Simulation summary

ordered Ba$_{0.5}$Ca$_{0.5}$Ga$_{2}$O$_{4}$ in Imm2 by r2SCAN meta-GGA -> elastic constant C$_{44}$ 43.3 GPa, elastic constant C$_{55}$ 41.3 GPa, elastic constant C$_{66}$ 37.2 GPa
Sn$_{2}$Sc$_{5}$Sb$_{2}$ in Cmce by r2SCAN meta-GGA -> elastic constant C$_{44}$ 33.5 GPa, elastic constant C$_{55}$ 45.1 GPa, elastic constant C$_{66}$ 26.1 GPa
CuNi$_{2}$Mg$_{3}$ in Cmmm by r2SCAN meta-GGA -> elastic constant C$_{11}$ 177 GPa, elastic constant C$_{12}$ 17.5 GPa, elastic constant C$_{13}$ 75.7 GPa, elastic constant C$_{22}$ 176 GPa, elastic constant C$_{23}$ 76.1 GPa, elastic constant C$_{33}$ 121 GPa
CdGeN$_{2}$ in I-42d by r2SCAN meta-GGA -> elastic constant C$_{11}$ 249 GPa, elastic constant C$_{12}$ 122 GPa, elastic constant C$_{13}$ 138 GPa, elastic constant C$_{33}$ 187 GPa, elastic constant C$_{44}$ 110 GPa, elastic constant C$_{66}$ 95.3 GPa